{"formula": "Li4Co3Ti3O16Te2", "sg": "Cm", "xc": "r²SCAN+U", "formation energy [eV/atom]": -2.14}
{"formula": "LaZn3As3", "sg": "Pnma", "case": "(100) surface", "xc": "r²SCAN+rVV10", "surface energy [J/m2]": 0.64}